{"formula": "hexagonal Be2ClN2Y", "sg": "P-6m2", "case": "+1.6% biaxial strain parallel to (0001), zero out-of-plane strain", "xc": "DFT (LDA)", "calculated energy band gap [eV]": 1.21}